Relaxed structures from a DFT study of the Si adatom on Si-terminated C49 ZrSi2(130)

They can include metastable forms and reference structures, such as a clean host or a free molecule. Learned potentials proposed many of the starting structures, and made any amorphous part.

A slab (Si53Zr24), relaxed in r2SCAN with the first 36 atoms held:
77
Lattice="7.3328 -9.2654 0 7.3328 9.2654 0 0 0 24" pbc="T T F"
Si 4.583 -1.419 6.5
Si 8.249 -1.419 6.5
Si 11.916 -1.419 6.5
Si 8.249 7.846 6.5
Zr 8.249 -7.868 6.702
Zr 4.583 1.397 6.702
Zr 8.249 1.397 6.702
Zr 11.916 1.397 6.702
Si 4.583 -4.888 6.783
Si 8.249 -4.888 6.783
Si 4.583 4.377 6.783
Si 8.249 4.377 6.783
Si 6.416 -6.121 7.7
Si 2.75 3.145 7.7
Si 6.416 3.145 7.7
Si 10.083 3.145 7.7
Zr 2.75 -3.14 7.781
Zr 6.416 -3.14 7.781
Zr 10.083 -3.14 7.781
Zr 6.416 6.125 7.781
Si 2.75 -0.324 7.983
Si 6.416 -0.324 7.983
Si 10.083 -0.324 7.983
Si 13.749 -0.324 7.983
Si 0.917 0.782 9.458
Si 4.583 0.782 9.458
Si 8.249 0.782 9.458
Si 11.916 0.782 9.458
Zr 4.583 -5.667 9.661
Zr 8.249 -5.667 9.661
Si 4.583 -2.686 9.742
Si 8.249 -2.686 9.742
Si 11.916 -2.686 9.742
Zr 4.583 3.599 9.661
Zr 8.249 3.599 9.661
Si 8.249 6.579 9.742
Si 10.082 -3.902 10.639
Si 6.416 -3.917 10.67
Si 6.415 5.364 10.655
Si 10.085 5.363 10.668
Zr 2.751 -0.958 10.788
Zr 6.42 -0.968 10.787
Zr 10.079 -0.951 10.783
Zr 13.748 -0.944 10.793
Si 6.43 -7.409 10.95
Si 2.735 1.839 10.916
Si 6.401 1.832 10.947
Si 10.066 1.835 10.951
Si 4.612 2.935 12.334
Si 8.239 2.905 12.304
Si 11.884 2.884 12.266
Si 8.252 -6.341 12.381
Zr 8.272 -3.408 12.607
Zr 11.918 -3.435 12.596
Zr 4.615 -3.511 12.669
Zr 8.227 5.797 12.652
Si 0.916 -0.571 12.841
Si 4.595 -0.612 12.816
Si 11.91 -0.552 12.806
Si 8.249 -0.575 12.872
Zr 6.383 -8.003 13.602
Zr 2.799 1.228 13.606
Zr 10.074 1.277 13.634
Si 10.017 -5.217 13.713
Zr 6.367 1.277 13.652
Si 10.051 4.055 13.723
Si 2.751 -1.647 13.832
Si 6.418 -1.637 13.881
Si 10.097 -1.631 13.86
Si 6.249 4.066 13.855
Si 6.406 7.662 13.853
Si 6.729 -5.21 14.021
Si 12.01 3.172 14.722
Si 8.194 3.098 14.835
Si 4.512 2.904 15.125
Si 8.433 -4.248 15.414
Si 9.606 -6.304 15.797

A slab (Si53Zr24), relaxed in r2SCAN with the first 36 atoms held:
77
Lattice="7.3328 -9.2654 0 7.3328 9.2654 0 0 0 24" pbc="T T F"
Si 4.583 -1.419 6.5
Si 8.249 -1.419 6.5
Si 11.916 -1.419 6.5
Si 8.249 7.846 6.5
Zr 8.249 -7.868 6.702
Zr 4.583 1.397 6.702
Zr 8.249 1.397 6.702
Zr 11.916 1.397 6.702
Si 4.583 -4.888 6.783
Si 8.249 -4.888 6.783
Si 4.583 4.377 6.783
Si 8.249 4.377 6.783
Si 6.416 -6.121 7.7
Si 2.75 3.145 7.7
Si 6.416 3.145 7.7
Si 10.083 3.145 7.7
Zr 2.75 -3.14 7.781
Zr 6.416 -3.14 7.781
Zr 10.083 -3.14 7.781
Zr 6.416 6.125 7.781
Si 2.75 -0.324 7.983
Si 6.416 -0.324 7.983
Si 10.083 -0.324 7.983
Si 13.749 -0.324 7.983
Si 0.917 0.782 9.458
Si 4.583 0.782 9.458
Si 8.249 0.782 9.458
Si 11.916 0.782 9.458
Zr 4.583 -5.667 9.661
Zr 8.249 -5.667 9.661
Si 4.583 -2.686 9.742
Si 8.249 -2.686 9.742
Si 11.916 -2.686 9.742
Zr 4.583 3.599 9.661
Zr 8.249 3.599 9.661
Si 8.249 6.579 9.742
Si 10.085 -3.898 10.644
Si 6.418 -3.916 10.711
Si 6.415 5.367 10.658
Si 10.079 5.357 10.653
Zr 2.749 -0.97 10.772
Zr 6.421 -0.954 10.771
Zr 10.082 -0.952 10.792
Zr 13.748 -0.937 10.802
Si 2.766 1.824 10.886
Si 6.413 1.839 10.946
Si 10.063 1.835 10.939
Si 6.42 -7.392 10.968
Si 8.318 -6.38 12.314
Si 4.616 2.931 12.345
Si 8.235 2.92 12.302
Si 11.89 2.895 12.277
Zr 4.555 -3.486 12.649
Zr 8.287 -3.442 12.638
Zr 11.919 -3.421 12.613
Zr 8.233 5.791 12.644
Si 0.913 -0.553 12.837
Si 4.618 -0.638 12.828
Si 8.226 -0.574 12.829
Si 11.924 -0.504 12.849
Zr 2.825 1.212 13.579
Zr 6.382 1.267 13.64
Zr 10.03 1.278 13.622
Zr 6.443 -7.911 13.651
Si 10.091 -5.254 13.723
Si 2.738 -1.651 13.805
Si 10.099 -1.609 13.823
Si 10.094 4.031 13.76
Si 6.265 4.059 13.866
Si 6.412 7.691 13.864
Si 6.429 -1.602 13.966
Si 4.992 -5.67 14.533
Si 7.763 -5.504 14.58
Si 8.207 3.094 14.824
Si 6.351 -3.673 15.005
Si 4.483 2.934 15.155
Si 2.21 2.755 15.81

A slab (Si53Zr24), relaxed in r2SCAN with the first 36 atoms held:
77
Lattice="7.3328 -9.2654 0 7.3328 9.2654 0 0 0 24" pbc="T T F"
Si 4.583 -1.419 6.5
Si 8.249 -1.419 6.5
Si 11.916 -1.419 6.5
Si 8.249 7.846 6.5
Zr 8.249 -7.868 6.702
Zr 4.583 1.397 6.702
Zr 8.249 1.397 6.702
Zr 11.916 1.397 6.702
Si 4.583 -4.888 6.783
Si 8.249 -4.888 6.783
Si 4.583 4.377 6.783
Si 8.249 4.377 6.783
Si 6.416 -6.121 7.7
Si 2.75 3.145 7.7
Si 6.416 3.145 7.7
Si 10.083 3.145 7.7
Zr 2.75 -3.14 7.781
Zr 6.416 -3.14 7.781
Zr 10.083 -3.14 7.781
Zr 6.416 6.125 7.781
Si 2.75 -0.324 7.983
Si 6.416 -0.324 7.983
Si 10.083 -0.324 7.983
Si 13.749 -0.324 7.983
Si 0.917 0.782 9.458
Si 4.583 0.782 9.458
Si 8.249 0.782 9.458
Si 11.916 0.782 9.458
Zr 4.583 -5.667 9.661
Zr 8.249 -5.667 9.661
Si 4.583 -2.686 9.742
Si 8.249 -2.686 9.742
Si 11.916 -2.686 9.742
Zr 4.583 3.599 9.661
Zr 8.249 3.599 9.661
Si 8.249 6.579 9.742
Si 10.084 -3.911 10.647
Si 6.417 -3.906 10.668
Si 6.419 5.356 10.676
Si 10.078 5.361 10.665
Zr 2.756 -0.96 10.783
Zr 6.42 -0.964 10.777
Zr 10.084 -0.957 10.769
Zr 13.747 -0.95 10.787
Si 6.428 -7.409 10.948
Si 2.745 1.836 10.91
Si 10.086 1.833 10.947
Si 6.391 1.857 10.962
Si 8.272 2.888 12.245
Si 11.903 2.947 12.33
Si 8.298 -6.31 12.445
Si 4.579 2.977 12.398
Zr 4.588 -3.455 12.632
Zr 8.268 -3.42 12.609
Zr 11.903 -3.423 12.584
Zr 8.249 5.759 12.677
Si 0.911 -0.601 12.839
Si 4.591 -0.595 12.802
Si 8.257 -0.555 12.796
Si 11.913 -0.566 12.811
Zr 6.383 -8.013 13.615
Zr 2.783 1.208 13.623
Zr 6.401 1.259 13.634
Zr 10.069 1.254 13.617
Si 6.45 -5.276 13.727
Si 10.092 -5.218 13.848
Si 2.756 -1.635 13.847
Si 10.078 -1.617 13.826
Si 6.41 7.633 13.846
Si 6.434 -1.563 13.893
Si 10.179 4.061 13.854
Si 6.016 4.108 14.088
Si 8.148 3.199 14.651
Si 11.944 2.902 14.932
Si 6.705 -3.474 15.145
Si 4.643 2.48 15.318
Si 2.467 2.896 15.834

A slab (Si53Zr24), relaxed in r2SCAN with the first 36 atoms held:
77
Lattice="7.3328 -9.2654 0 7.3328 9.2654 0 0 0 24" pbc="T T F"
Si 4.583 -1.419 6.5
Si 8.249 -1.419 6.5
Si 11.916 -1.419 6.5
Si 8.249 7.846 6.5
Zr 8.249 -7.868 6.702
Zr 4.583 1.397 6.702
Zr 8.249 1.397 6.702
Zr 11.916 1.397 6.702
Si 4.583 -4.888 6.783
Si 8.249 -4.888 6.783
Si 4.583 4.377 6.783
Si 8.249 4.377 6.783
Si 6.416 -6.121 7.7
Si 2.75 3.145 7.7
Si 6.416 3.145 7.7
Si 10.083 3.145 7.7
Zr 2.75 -3.14 7.781
Zr 6.416 -3.14 7.781
Zr 10.083 -3.14 7.781
Zr 6.416 6.125 7.781
Si 2.75 -0.324 7.983
Si 6.416 -0.324 7.983
Si 10.083 -0.324 7.983
Si 13.749 -0.324 7.983
Si 0.917 0.782 9.458
Si 4.583 0.782 9.458
Si 8.249 0.782 9.458
Si 11.916 0.782 9.458
Zr 4.583 -5.667 9.661
Zr 8.249 -5.667 9.661
Si 4.583 -2.686 9.742
Si 8.249 -2.686 9.742
Si 11.916 -2.686 9.742
Zr 4.583 3.599 9.661
Zr 8.249 3.599 9.661
Si 8.249 6.579 9.742
Si 6.415 -3.91 10.662
Si 10.083 -3.91 10.662
Si 6.413 5.361 10.652
Si 10.085 5.361 10.652
Zr 2.753 -0.955 10.789
Zr 6.42 -0.963 10.789
Zr 10.079 -0.963 10.789
Zr 13.745 -0.955 10.789
Si 6.419 1.826 10.945
Si 10.08 1.826 10.945
Si 6.44 -7.404 10.968
Si 2.726 1.862 10.968
Si 4.625 2.88 12.281
Si 8.249 2.891 12.314
Si 11.874 2.88 12.281
Si 8.249 -6.311 12.38
Zr 4.577 -3.485 12.639
Zr 8.249 -3.428 12.61
Zr 4.589 5.781 12.639
Zr 8.249 5.803 12.622
Si 0.917 -0.585 12.808
Si 4.585 -0.597 12.816
Si 11.914 -0.597 12.816
Si 8.249 -0.598 12.859
Zr 6.405 -8.031 13.619
Zr 2.761 1.234 13.619
Zr 6.421 1.246 13.628
Zr 10.078 1.246 13.628
Si 2.748 -1.631 13.846
Si 6.438 4.041 13.761
Si 10.061 4.041 13.76
Si 6.418 7.635 13.846
Si 6.401 -1.656 13.85
Si 10.098 -1.656 13.85
Si 6.667 -5.137 14.045
Si 9.832 -5.137 14.044
Si 4.503 3.124 14.766
Si 11.996 3.124 14.766
Si 8.249 3.001 14.924
Si 8.249 -6.666 15.188
Si 8.249 -4.328 15.656

A slab (Si53Zr24), relaxed in r2SCAN with the first 36 atoms held:
77
Lattice="7.3328 -9.2654 0 7.3328 9.2654 0 0 0 24" pbc="T T F"
Si 4.583 -1.419 6.5
Si 8.249 -1.419 6.5
Si 11.916 -1.419 6.5
Si 8.249 7.846 6.5
Zr 8.249 -7.868 6.702
Zr 4.583 1.397 6.702
Zr 8.249 1.397 6.702
Zr 11.916 1.397 6.702
Si 4.583 -4.888 6.783
Si 8.249 -4.888 6.783
Si 4.583 4.377 6.783
Si 8.249 4.377 6.783
Si 6.416 -6.121 7.7
Si 2.75 3.145 7.7
Si 6.416 3.145 7.7
Si 10.083 3.145 7.7
Zr 2.75 -3.14 7.781
Zr 6.416 -3.14 7.781
Zr 10.083 -3.14 7.781
Zr 6.416 6.125 7.781
Si 2.75 -0.324 7.983
Si 6.416 -0.324 7.983
Si 10.083 -0.324 7.983
Si 13.749 -0.324 7.983
Si 0.917 0.782 9.458
Si 4.583 0.782 9.458
Si 8.249 0.782 9.458
Si 11.916 0.782 9.458
Zr 4.583 -5.667 9.661
Zr 8.249 -5.667 9.661
Si 4.583 -2.686 9.742
Si 8.249 -2.686 9.742
Si 11.916 -2.686 9.742
Zr 4.583 3.599 9.661
Zr 8.249 3.599 9.661
Si 8.249 6.579 9.742
Si 6.424 -3.908 10.66
Si 10.082 -3.903 10.671
Si 6.412 5.361 10.655
Si 10.086 5.351 10.707
Zr 2.749 -0.955 10.783
Zr 6.418 -0.957 10.789
Zr 13.747 -0.953 10.791
Zr 10.077 -0.943 10.799
Si 6.401 1.826 10.94
Si 6.448 -7.409 10.966
Si 2.724 1.855 10.973
Si 10.084 1.862 10.968
Si 11.917 2.887 12.237
Si 4.598 2.886 12.275
Si 8.224 2.884 12.28
Si 8.249 -6.309 12.375
Zr 4.628 -3.483 12.631
Zr 8.256 -3.421 12.639
Zr 4.583 5.783 12.647
Zr 8.222 5.787 12.644
Si 0.927 -0.612 12.831
Si 4.568 -0.614 12.825
Si 11.912 -0.545 12.825
Si 8.252 -0.532 12.874
Zr 6.437 -8.028 13.625
Zr 2.753 1.227 13.638
Zr 6.357 1.262 13.618
Zr 10.092 1.331 13.64
Si 6.421 -1.643 13.826
Si 6.455 4.029 13.775
Si 6.396 7.624 13.825
Si 2.756 -1.649 13.937
Si 10.096 -1.597 13.852
Si 6.636 -5.186 14.033
Si 9.834 -5.163 14.034
Si 8.676 3.617 14.527
Si 11.683 3.562 14.483
Si 4.517 3.123 14.767
Si 10.168 5.479 14.935
Si 8.231 -6.638 15.211
Si 8.242 -4.309 15.628

A slab (Si53Zr24), relaxed in r2SCAN with the first 36 atoms held:
77
Lattice="7.3328 -9.2654 0 7.3328 9.2654 0 0 0 24" pbc="T T F"
Si 4.583 -1.419 6.5
Si 8.249 -1.419 6.5
Si 11.916 -1.419 6.5
Si 8.249 7.846 6.5
Zr 8.249 -7.868 6.702
Zr 4.583 1.397 6.702
Zr 8.249 1.397 6.702
Zr 11.916 1.397 6.702
Si 4.583 -4.888 6.783
Si 8.249 -4.888 6.783
Si 4.583 4.377 6.783
Si 8.249 4.377 6.783
Si 6.416 -6.121 7.7
Si 2.75 3.145 7.7
Si 6.416 3.145 7.7
Si 10.083 3.145 7.7
Zr 2.75 -3.14 7.781
Zr 6.416 -3.14 7.781
Zr 10.083 -3.14 7.781
Zr 6.416 6.125 7.781
Si 2.75 -0.324 7.983
Si 6.416 -0.324 7.983
Si 10.083 -0.324 7.983
Si 13.749 -0.324 7.983
Si 0.917 0.782 9.458
Si 4.583 0.782 9.458
Si 8.249 0.782 9.458
Si 11.916 0.782 9.458
Zr 4.583 -5.667 9.661
Zr 8.249 -5.667 9.661
Si 4.583 -2.686 9.742
Si 8.249 -2.686 9.742
Si 11.916 -2.686 9.742
Zr 4.583 3.599 9.661
Zr 8.249 3.599 9.661
Si 8.249 6.579 9.742
Si 6.421 -3.909 10.651
Si 10.085 -3.902 10.656
Si 6.413 5.366 10.654
Si 10.084 5.354 10.718
Zr 2.75 -0.951 10.788
Zr 6.395 -0.956 10.761
Zr 13.744 -0.958 10.806
Zr 10.106 -0.931 10.775
Si 6.431 -7.433 10.938
Si 6.39 1.842 10.934
Si 2.753 1.832 10.953
Si 10.081 1.882 10.965
Si 8.267 -6.352 12.319
Si 4.553 2.936 12.328
Si 8.205 2.918 12.276
Si 11.953 2.911 12.279
Zr 4.636 -3.474 12.65
Zr 8.257 -3.467 12.635
Si 8.247 -0.464 12.601
Zr 8.213 5.812 12.644
Zr 11.901 -3.452 12.652
Si 0.936 -0.609 12.856
Si 4.577 -0.598 12.855
Si 11.896 -0.496 12.86
Zr 6.462 -7.996 13.622
Zr 2.759 1.247 13.634
Zr 6.429 1.24 13.621
Zr 9.999 1.331 13.659
Si 6.414 -5.236 13.796
Si 10.115 -5.222 13.835
Si 6.474 -1.669 13.775
Si 10.035 -1.609 13.785
Si 6.437 4.034 13.805
Si 6.383 7.658 13.865
Si 2.759 -1.628 13.977
Si 11.523 3.571 14.54
Si 8.686 3.679 14.505
Si 8.251 -6.236 14.907
Si 4.634 2.974 14.909
Si 10.138 5.533 14.99
Si 8.228 -0.619 15.094

A slab (Si53Zr24), relaxed in r2SCAN with the first 36 atoms held:
77
Lattice="7.3328 -9.2654 0 7.3328 9.2654 0 0 0 24" pbc="T T F"
Si 4.583 -1.419 6.5
Si 8.249 -1.419 6.5
Si 11.916 -1.419 6.5
Si 8.249 7.846 6.5
Zr 8.249 -7.868 6.702
Zr 4.583 1.397 6.702
Zr 8.249 1.397 6.702
Zr 11.916 1.397 6.702
Si 4.583 -4.888 6.783
Si 8.249 -4.888 6.783
Si 4.583 4.377 6.783
Si 8.249 4.377 6.783
Si 6.416 -6.121 7.7
Si 2.75 3.145 7.7
Si 6.416 3.145 7.7
Si 10.083 3.145 7.7
Zr 2.75 -3.14 7.781
Zr 6.416 -3.14 7.781
Zr 10.083 -3.14 7.781
Zr 6.416 6.125 7.781
Si 2.75 -0.324 7.983
Si 6.416 -0.324 7.983
Si 10.083 -0.324 7.983
Si 13.749 -0.324 7.983
Si 0.917 0.782 9.458
Si 4.583 0.782 9.458
Si 8.249 0.782 9.458
Si 11.916 0.782 9.458
Zr 4.583 -5.667 9.661
Zr 8.249 -5.667 9.661
Si 4.583 -2.686 9.742
Si 8.249 -2.686 9.742
Si 11.916 -2.686 9.742
Zr 4.583 3.599 9.661
Zr 8.249 3.599 9.661
Si 8.249 6.579 9.742
Si 6.414 -3.898 10.644
Si 10.081 -3.916 10.711
Si 6.42 5.357 10.653
Si 10.084 5.367 10.658
Zr 6.416 -0.952 10.792
Zr 10.077 -0.954 10.771
Zr 13.75 -0.97 10.771
Zr 2.751 -0.937 10.802
Si 6.4 -7.442 10.886
Si 6.436 1.835 10.939
Si 10.086 1.839 10.946
Si 2.746 1.874 10.968
Si 8.181 -6.38 12.314
Si 4.608 2.894 12.277
Si 8.264 2.92 12.302
Si 11.883 2.931 12.345
Zr 4.58 -3.422 12.613
Zr 8.212 -3.442 12.638
Zr 4.611 5.779 12.649
Zr 8.266 5.791 12.644
Si 0.92 -0.553 12.837
Si 8.273 -0.574 12.829
Si 11.881 -0.638 12.828
Si 4.575 -0.505 12.849
Zr 13.674 1.212 13.579
Zr 6.469 1.278 13.622
Zr 10.117 1.267 13.64
Si 6.408 -5.254 13.723
Zr 2.723 1.354 13.651
Si 6.4 -1.61 13.823
Si 6.405 4.031 13.76
Si 6.428 7.614 13.804
Si 2.754 -1.575 13.864
Si 10.234 4.059 13.866
Si 10.07 -1.602 13.966
Si 4.175 3.595 14.533
Si 8.736 -5.504 14.581
Si 8.292 3.094 14.824
Si 10.148 -3.674 15.005
Si 12.016 2.934 15.155
Si 6.956 -6.511 15.809

A slab (Si53Zr24), relaxed in r2SCAN with the first 36 atoms held:
77
Lattice="7.3328 -9.2654 0 7.3328 9.2654 0 0 0 24" pbc="T T F"
Si 4.583 -1.419 6.5
Si 8.249 -1.419 6.5
Si 11.916 -1.419 6.5
Si 8.249 7.846 6.5
Zr 8.249 -7.868 6.702
Zr 4.583 1.397 6.702
Zr 8.249 1.397 6.702
Zr 11.916 1.397 6.702
Si 4.583 -4.888 6.783
Si 8.249 -4.888 6.783
Si 4.583 4.377 6.783
Si 8.249 4.377 6.783
Si 6.416 -6.121 7.7
Si 2.75 3.145 7.7
Si 6.416 3.145 7.7
Si 10.083 3.145 7.7
Zr 2.75 -3.14 7.781
Zr 6.416 -3.14 7.781
Zr 10.083 -3.14 7.781
Zr 6.416 6.125 7.781
Si 2.75 -0.324 7.983
Si 6.416 -0.324 7.983
Si 10.083 -0.324 7.983
Si 13.749 -0.324 7.983
Si 0.917 0.782 9.458
Si 4.583 0.782 9.458
Si 8.249 0.782 9.458
Si 11.916 0.782 9.458
Zr 4.583 -5.667 9.661
Zr 8.249 -5.667 9.661
Si 4.583 -2.686 9.742
Si 8.249 -2.686 9.742
Si 11.916 -2.686 9.742
Zr 4.583 3.599 9.661
Zr 8.249 3.599 9.661
Si 8.249 6.579 9.742
Si 6.407 -3.902 10.639
Si 6.416 5.356 10.647
Si 10.08 -3.911 10.7
Si 10.078 5.365 10.651
Zr 6.42 -0.956 10.79
Zr 10.082 -0.956 10.793
Zr 13.749 -0.956 10.784
Zr 2.752 -0.948 10.793
Si 6.433 1.828 10.924
Si 6.439 -7.416 10.983
Si 10.084 1.833 10.958
Si 2.744 1.868 10.958
Si 8.244 -6.341 12.347
Si 4.618 2.892 12.278
Si 8.257 2.901 12.307
Si 11.894 2.903 12.31
Zr 4.562 -3.465 12.611
Zr 8.202 -3.437 12.622
Zr 4.601 5.796 12.639
Zr 8.234 5.789 12.634
Si 0.913 -0.57 12.815
Si 4.593 -0.576 12.844
Si 11.916 -0.588 12.829
Si 8.267 -0.611 12.858
Zr 6.406 -8.011 13.648
Zr 2.768 1.243 13.609
Zr 6.459 1.248 13.607
Zr 10.083 1.262 13.639
Si 6.406 -1.665 13.842
Si 2.743 -1.622 13.837
Si 6.347 4.01 13.794
Si 10.079 4.058 13.782
Si 6.423 7.627 13.831
Si 6.519 -5.164 13.865
Si 10.13 -1.58 13.958
Si 4.118 3.538 14.533
Si 10.027 -3.769 14.749
Si 8.423 -6.405 14.865
Si 8.232 3.045 14.873
Si 11.958 3.093 14.853
Si 7.931 -4.218 15.642

A slab (Si53Zr24), relaxed in r2SCAN with the first 36 atoms held:
77
Lattice="7.3328 -9.2654 0 7.3328 9.2654 0 0 0 24" pbc="T T F"
Si 4.583 -1.419 6.5
Si 8.249 -1.419 6.5
Si 11.916 -1.419 6.5
Si 8.249 7.846 6.5
Zr 8.249 -7.868 6.702
Zr 4.583 1.397 6.702
Zr 8.249 1.397 6.702
Zr 11.916 1.397 6.702
Si 4.583 -4.888 6.783
Si 8.249 -4.888 6.783
Si 4.583 4.377 6.783
Si 8.249 4.377 6.783
Si 6.416 -6.121 7.7
Si 2.75 3.145 7.7
Si 6.416 3.145 7.7
Si 10.083 3.145 7.7
Zr 2.75 -3.14 7.781
Zr 6.416 -3.14 7.781
Zr 10.083 -3.14 7.781
Zr 6.416 6.125 7.781
Si 2.75 -0.324 7.983
Si 6.416 -0.324 7.983
Si 10.083 -0.324 7.983
Si 13.749 -0.324 7.983
Si 0.917 0.782 9.458
Si 4.583 0.782 9.458
Si 8.249 0.782 9.458
Si 11.916 0.782 9.458
Zr 4.583 -5.667 9.661
Zr 8.249 -5.667 9.661
Si 4.583 -2.686 9.742
Si 8.249 -2.686 9.742
Si 11.916 -2.686 9.742
Zr 4.583 3.599 9.661
Zr 8.249 3.599 9.661
Si 8.249 6.579 9.742
Si 6.419 5.354 10.647
Si 6.415 -3.905 10.66
Si 10.082 -3.91 10.718
Si 10.092 5.356 10.718
Zr 6.408 -0.953 10.802
Zr 13.75 -0.967 10.783
Zr 2.747 -0.939 10.792
Zr 10.076 -0.931 10.789
Si 6.423 -7.432 10.91
Si 6.408 1.826 10.93
Si 2.731 1.867 10.97
Si 10.084 1.867 10.961
Si 8.214 -6.326 12.315
Si 4.583 2.899 12.252
Si 8.225 2.895 12.273
Si 11.937 2.898 12.262
Zr 8.218 -3.433 12.646
Zr 4.633 5.798 12.641
Zr 8.23 5.792 12.643
Zr 4.635 -3.474 12.677
Si 0.93 -0.593 12.846
Si 11.895 -0.573 12.84
Si 8.238 -0.511 12.841
Si 4.545 -0.547 12.881
Zr 6.414 -8.046 13.608
Zr 6.383 1.304 13.622
Zr 10.089 1.338 13.645
Zr 2.665 1.358 13.689
Si 6.413 -1.611 13.836
Si 6.461 4.009 13.756
Si 6.404 7.61 13.808
Si 6.548 -5.321 13.93
Si 10.065 -1.561 13.884
Si 2.737 -1.602 13.967
Si 9.01 -5.361 14.514
Si 4.237 3.585 14.504
Si 8.678 3.624 14.526
Si 11.519 3.622 14.482
Si 10.099 5.538 14.994
Si 10.351 -3.56 15.098
Si 7.657 -6.827 15.642

A slab (Si53Zr24), relaxed in r2SCAN with the first 36 atoms held:
77
Lattice="7.3328 -9.2654 0 7.3328 9.2654 0 0 0 24" pbc="T T F"
Si 4.583 -1.419 6.5
Si 8.249 -1.419 6.5
Si 11.916 -1.419 6.5
Si 8.249 7.846 6.5
Zr 8.249 -7.868 6.702
Zr 4.583 1.397 6.702
Zr 8.249 1.397 6.702
Zr 11.916 1.397 6.702
Si 4.583 -4.888 6.783
Si 8.249 -4.888 6.783
Si 4.583 4.377 6.783
Si 8.249 4.377 6.783
Si 6.416 -6.121 7.7
Si 2.75 3.145 7.7
Si 6.416 3.145 7.7
Si 10.083 3.145 7.7
Zr 2.75 -3.14 7.781
Zr 6.416 -3.14 7.781
Zr 10.083 -3.14 7.781
Zr 6.416 6.125 7.781
Si 2.75 -0.324 7.983
Si 6.416 -0.324 7.983
Si 10.083 -0.324 7.983
Si 13.749 -0.324 7.983
Si 0.917 0.782 9.458
Si 4.583 0.782 9.458
Si 8.249 0.782 9.458
Si 11.916 0.782 9.458
Zr 4.583 -5.667 9.661
Zr 8.249 -5.667 9.661
Si 4.583 -2.686 9.742
Si 8.249 -2.686 9.742
Si 11.916 -2.686 9.742
Zr 4.583 3.599 9.661
Zr 8.249 3.599 9.661
Si 8.249 6.579 9.742
Si 6.413 -3.909 10.65
Si 10.084 -3.914 10.71
Si 6.414 5.362 10.663
Si 10.082 5.355 10.723
Zr 6.415 -0.954 10.791
Zr 13.748 -0.953 10.805
Zr 2.751 -0.939 10.809
Zr 10.09 -0.934 10.815
Si 6.424 -7.427 10.938
Si 6.41 1.837 10.93
Si 2.754 1.857 10.957
Si 10.082 1.877 10.97
Si 8.256 -6.366 12.243
Si 4.594 2.9 12.257
Si 8.223 2.921 12.273
Si 11.944 2.925 12.281
Zr 8.214 -3.435 12.646
Zr 11.923 -3.452 12.682
Zr 4.623 -3.445 12.651
Si 8.222 -0.431 12.741
Zr 8.208 5.816 12.655
Si 11.955 -0.445 12.83
Si 0.926 -0.562 12.866
Si 4.587 -0.552 12.894
Zr 6.462 -7.945 13.638
Zr 2.754 1.305 13.636
Zr 6.397 1.306 13.621
Si 10.117 -1.581 13.704
Zr 10.078 1.375 13.654
Si 6.385 -5.214 13.799
Si 6.481 -1.642 13.847
Si 6.42 4.041 13.805
Si 6.4 7.66 13.858
Si 2.75 -1.587 13.961
Si 8.576 -5.768 14.523
Si 4.222 3.537 14.521
Si 8.634 3.635 14.525
Si 11.504 3.629 14.534
Si 9.943 -3.787 14.876
Si 10.079 5.547 14.964
Si 8.456 -1.881 15.357

A slab (Si53Zr24), relaxed in r2SCAN with the first 36 atoms held:
77
Lattice="7.3328 -9.2654 0 7.3328 9.2654 0 0 0 24" pbc="T T F"
Si 4.583 -1.419 6.5
Si 8.249 -1.419 6.5
Si 11.916 -1.419 6.5
Si 8.249 7.846 6.5
Zr 8.249 -7.868 6.702
Zr 4.583 1.397 6.702
Zr 8.249 1.397 6.702
Zr 11.916 1.397 6.702
Si 4.583 -4.888 6.783
Si 8.249 -4.888 6.783
Si 4.583 4.377 6.783
Si 8.249 4.377 6.783
Si 6.416 -6.121 7.7
Si 2.75 3.145 7.7
Si 6.416 3.145 7.7
Si 10.083 3.145 7.7
Zr 2.75 -3.14 7.781
Zr 6.416 -3.14 7.781
Zr 10.083 -3.14 7.781
Zr 6.416 6.125 7.781
Si 2.75 -0.324 7.983
Si 6.416 -0.324 7.983
Si 10.083 -0.324 7.983
Si 13.749 -0.324 7.983
Si 0.917 0.782 9.458
Si 4.583 0.782 9.458
Si 8.249 0.782 9.458
Si 11.916 0.782 9.458
Zr 4.583 -5.667 9.661
Zr 8.249 -5.667 9.661
Si 4.583 -2.686 9.742
Si 8.249 -2.686 9.742
Si 11.916 -2.686 9.742
Zr 4.583 3.599 9.661
Zr 8.249 3.599 9.661
Si 8.249 6.579 9.742
Si 6.412 -3.907 10.641
Si 10.086 -3.899 10.681
Si 6.41 5.36 10.658
Si 10.089 5.351 10.713
Zr 6.416 -0.956 10.78
Zr 13.745 -0.967 10.787
Zr 2.751 -0.949 10.782
Zr 10.086 -0.937 10.796
Si 6.448 -7.43 10.943
Si 6.394 1.832 10.939
Si 2.735 1.853 10.971
Si 10.087 1.872 10.958
Si 4.59 2.901 12.282
Si 8.221 2.895 12.273
Si 11.956 2.9 12.261
Si 8.248 -6.308 12.378
Zr 8.219 -3.407 12.604
Zr 8.228 5.786 12.64
Zr 4.649 -3.481 12.65
Zr 11.91 -3.472 12.666
Si 0.935 -0.63 12.839
Si 4.567 -0.613 12.844
Si 8.238 -0.493 12.807
Si 11.926 -0.538 12.815
Zr 6.446 -8.045 13.612
Zr 2.738 1.246 13.645
Zr 6.368 1.261 13.606
Zr 10.094 1.338 13.634
Si 6.455 -1.612 13.848
Si 6.452 4.034 13.783
Si 6.392 7.614 13.833
Si 6.539 -5.237 13.927
Si 10.083 -1.507 13.854
Si 2.759 -1.65 13.951
Si 9.857 -5.201 14.06
Si 8.684 3.622 14.519
Si 11.588 3.579 14.498
Si 4.58 3.058 14.781
Si 10.141 5.501 14.981
Si 8.143 -6.554 15.11
Si 9.418 -3.243 15.236
